Simulation summary

vacant O site near the interface of orthorhombic-phase HfO$_2$(100) on amorphous SiO$_2$, interface 1, 5.8 Å deep in orthorhombic HfO$_2$, Hf coordination 3 | HSE (remark: one site in one model) | net spin polarization N↑ − N↓ in charge state -1 1 μ_B | shortest Hf···Hf separation across the vacancy, charge state -1 3.37 Å | largest local magnetic moment by Hirshfeld analysis, on Hf, charge state -1 0.25 μ_B
Ga dangling bond (backed by two As and one O) with added O near the interface of Al2O3 on cation-terminated In0.5Ga0.5As(001), 0.4 Å beneath interface 1 in In$_{0.5}$Ga$_{0.5}$As, upper cation-terminated (001) In$_{0.5}$Ga$_{0.5}$As–Al$_2$O$_3$ interface | HSE (remark: one site in one model; the passivant also bonds to other atoms) | net spin polarization N↑ − N↓ in charge state 0 1 μ_B | nearest-neighbour distance of the O atom (O–Al), q = 0 1.753 Å | intrinsic atomic orbital (IAO) partial charge of O in charge state 0 -0.88 e | largest local magnetic moment by Hirshfeld analysis, on As, charge state 0 0.45 μ_B
In-on-Si substitutional defect near the amorphous SiO$_2$/amorphous InGaZnO$_4$ heterointerface, z = 2.1 Å into a-SiO$_2$ (z = 0 at interface 1), bonding neighbors: 4 O | HSE (remark: one site in one model) | net spin polarization N↑ − N↓ in charge state 0 1 μ_B | nearest-neighbour distance of the In atom (In–O), q = 0 1.943 Å | intrinsic atomic orbital (IAO) partial charge of In in charge state 0 1.32 e | largest local magnetic moment by Hirshfeld analysis, on O, charge state 0 0.89 μ_B
Ga_Si defect near the interface of Si$_3$N$_4$ with the polar faces of GaN, GaN(0001)/a-Si$_3$N$_4$, Ga face, interface 1, 1.7 Å into a-Si$_3$N$_4$, site coordinated by 4 N | HSE (remark: one site in one model) | net spin polarization N↑ − N↓ in charge state +1 0.00 μ_B | nearest-neighbour distance of the Ga atom (Ga–N), q = +1 1.802 Å | intrinsic atomic orbital (IAO) partial charge of Ga in charge state +1 0.93 e
silicon dangling bond back-bonded to three N atoms with an Cl atom added, near the interface of Si$_3$N$_4$ on the polar faces of Al$_{0.25}$Ga$_{0.75}$N, interface 2 between Al$_{0.25}$Ga$_{0.75}$N (N face, (000$\bar{1}$)) and amorphous Si$_3$N$_4$, 1.0 Å into the Si$_3$N$_4$ | HSE (remark: one site in one model) | net spin polarization N↑ − N↓ in charge state 0 0.00 μ_B | nearest-neighbour distance of the Cl atom (Cl–Si), q = 0 2.056 Å | intrinsic atomic orbital (IAO) partial charge of Cl in charge state 0 -0.23 e
H interstitial near the amorphous La$_2$O$_3$/amorphous HfO$_2$ interface, distance to interface 1 = 0.1 Å, in a-La$_2$O$_3$, CN(O) = 1 at q = +1, CN(Hf) = 1 and CN(La) = 2 at q = -1 | HSE (remark: one site in one model) | net spin polarization N↑ − N↓ in charge state +1 0.00 μ_B | nearest-neighbour distance of the H atom (H–O), q = +1 0.965 Å | intrinsic atomic orbital (IAO) partial charge of H in charge state +1 0.37 e
O interstitial near the amorphous HfO$_2$/amorphous InGaZn$_4$O$_7$ interface, 0.1 Å deep into amorphous InGaZn$_4$O$_7$ (interface 2), Q = +2 bonded to 2 O, Q = -2 bonded to 1 Ga + 1 Hf + 1 Zn | HSE (remark: one site in one model) | net spin polarization N↑ − N↓ in charge state -1 1 μ_B | nearest-neighbour distance of the O atom (O–Ga), q = -1 1.841 Å | intrinsic atomic orbital (IAO) partial charge of O in charge state -1 -0.73 e | largest local magnetic moment by Hirshfeld analysis, on O, charge state -1 0.55 μ_B
normal Si–Si bond plus one extra H atom near the interface of SiO$_2$ with strain-relaxed Si$_{0.5}$Ge$_{0.5}$(001), 0.7 Å from interface 2 on the Si$_{0.5}$Ge$_{0.5}$ side | HSE (remark: one site in one model) | net spin polarization N↑ − N↓ in charge state 0 1 μ_B | nearest-neighbour distance of the H atom (H–Si), q = 0 1.498 Å | intrinsic atomic orbital (IAO) partial charge of H in charge state 0 -0.15 e | largest local magnetic moment by Hirshfeld analysis, on Si, charge state 0 0.50 μ_B
a regular Si-Si bond with added H and F near the interface of SiO2 on Si(001) (model 3), 1.6 Å into the Si from interface 1 | HSE (remark: one site in one model; the passivant doesn't stay bonded at the defect; the defect moves or rebonds away from this site) | net spin polarization N↑ − N↓ in charge state +2 0.00 μ_B
an O vacancy with added 2 H near the interface of SiO2 on the polar faces of Al0.25Ga0.75N, 1.0 Å into the amorphous SiO2 from interface 1, the metal face, (0001), of Al0.25Ga0.75N against SiO2 | HSE (remark: one site in one model) | net spin polarization N↑ − N↓ in charge state 0 0.00 μ_B
Zn-on-Al substitutional defect near the amorphous Al$_2$O$_3$/amorphous In$_3$GaZn$_2$O$_8$ heterointerface, z = 0.7 Å into a-Al$_2$O$_3$ (z = 0 at interface 2), bonding neighbors: 5 O | HSE (remark: one site in one model) | net spin polarization N↑ − N↓ in charge state -1 0.00 μ_B | nearest-neighbour distance of the Zn atom (Zn–O), q = -1 1.938 Å | intrinsic atomic orbital (IAO) partial charge of Zn in charge state -1 1.55 e
complex of hydrogen with silicon-site phosphorus close to where Si$_4$O$_5$N$_2$ meets (001)-oriented Si, Si side of interface 1, d = 7.7 Å | HSE (remark: one site in one model) | net spin polarization N↑ − N↓ in charge state 0 0.00 μ_B